First-principles data

- CaAg [Cmcm]: DFT-r2SCAN maximum first-shell Ag–neighbour separation r_max 3.225 Å